{"formula": "Sr3SnS4", "sg": "#221", "xc": "r2SCAN", "E_f [eV/atom]": -1.97}
{"formula": "Ru3Pt", "sg": "#44", "case": "in the unit cell of Ru3Ni", "xc": "HSE03", "D(E) averaged from about 0.2 eV below to about 0.2 eV above E_F [states/eV per atom]": 0.761, "mean Fermi velocity ⟨v_F⟩ [10⁵ m/s]": 5.143}
{"formula": "MgZr3Ir2NiIn2", "sg": "#38", "xc": "HSE06", "calculated bandgap energy [eV]": 0.00}
{"formula": "CoPdSn6", "sg": "#148", "case": "in the unit cell of CoCuSn6", "xc": "r2SCAN", "D(E) averaged from about 0.2 eV below to about 0.2 eV above E_F [states/eV per atom]": 0.584, "elastic stiffness constant C11 [GPa]": 88.29, "elastic stiffness constant C12 [GPa]": 91.22, "elastic stiffness constant C13 [GPa]": 66.03, "elastic stiffness constant C33 [GPa]": 81.91, "elastic stiffness constant C44 [GPa]": -0.61}
{"formula": "TlCaSbBr6", "sg": "P312", "xc": "LDA", "remark": "doubtful: it includes the strain energy of another functional's geometry", "E_f [eV/atom]": -1.39}
{"formula": "HgMg2S3", "sg": "P3m1", "xc": "PBEsol", "E_f [eV/atom]": -1.00}
{"formula": "ordered Ba0.5Sr0.5Cl2", "sg": "#123", "xc": "PET-MAD-S 1.6 (machine-learned potential)", "remark": "without LO-TO splitting", "highest phonon wavenumber at q = 0 (without LO–TO splitting) [1/cm]": 206}
{"formula": "FeHf2Ga2", "sg": "P4/mbm", "xc": "PET-OMat-S (machine-learned potential)", "lowest Γ-point phonon frequency excluding acoustic modes (imaginary reported as negative) [1/cm]": 27.44}
{"formula": "CoFeBi2O8", "sg": "#65", "xc": "PBEsol", "E_f [eV/atom]": -0.98}
{"formula": "CsTlPdSe2", "sg": "#44", "xc": "SCAN", "remark": "doubtful: it includes the strain energy of another functional's geometry", "E_f [eV/atom]": -0.72}
{"formula": "CdC2N2S2", "sg": "#15", "case": "in the unit cell of CaC2N2S2", "xc": "r2SCAN", "remark": "doubtful", "hole conductivity effective mass (directional harmonic mean) [mₑ]": 1.297}
{"formula": "Xe", "sg": "#229", "xc": "HSE06+D3", "ΔE vs. FCC [meV atom⁻¹]": 4.69}
{"formula": "Sn4PbSe5", "sg": "#87", "case": "[100] axis strained uniaxially by -1.2%", "xc": "SG4", "ΔE vs. the undeformed cell [meV atom⁻¹]": 1.149, "axial stress under uniaxial loading (tensile positive) [GPa]": -1.139}
{"formula": "ordered NbW0.2Mo0.8", "sg": "#123", "xc": "PBEsol", "incompressibility [GPa]": 236}
{"formula": "Nb2ReS4Se2", "sg": "#156", "xc": "SevenNet-0 (machine-learned potential)", "remark": "doubtful: it includes the strain energy of another functional's geometry", "E_f [eV/atom]": -0.72}
{"formula": "Ti2VS2Se4", "sg": "P3m1", "xc": "rev-vdW-DF2", "magnetization M [Bohr magnetons per atom]": 0.07}
{"formula": "P2Te3", "sg": "#164", "case": "in the unit cell of As2Te3", "xc": "vdW-DF2", "remark": "doubtful: the gap is so narrow that the bands may be crossed or inverted", "calculated lowest direct band-gap energy E_dir [eV]": 0.117}
{"formula": "Rb3CoH6", "sg": "#225", "case": "biaxial ε_∥ = -1.2%, (111) plane", "xc": "PBEsol", "m_e* [mₑ]": 0.69}
{"formula": "ZrTa3", "sg": "#225", "xc": "sX-LDA", "volume per atom [Å^3/atom]": 18.2}
{"formula": "Ta3SnC", "sg": "#63", "xc": "MACE-MPA-0 (machine-learned potential)", "E_f [eV/atom]": -0.32}
{"formula": "ordered K2Na0.25Li0.75As", "sg": "#44", "xc": "PET-MAD-S 1.6 (machine-learned potential)", "lowest Γ-point phonon frequency excluding acoustic modes (imaginary reported as negative) [1/cm]": 53.27}
{"formula": "Sr2BiTaO6", "sg": "C2/m", "case": "on the lattice of Ba2BiTaO6", "xc": "SCAN", "calculated bandgap energy [eV]": 2.76}
{"formula": "CsLuS2", "sg": "#166", "xc": "HSE06", "calculated bandgap energy [eV]": 3.05}
{"formula": "ordered SrRhGe0.5Si0.5", "sg": "#99", "case": "biaxial ε_∥ = -2%, (001) plane", "xc": "HSE06", "calculated bandgap energy [eV]": 0.00}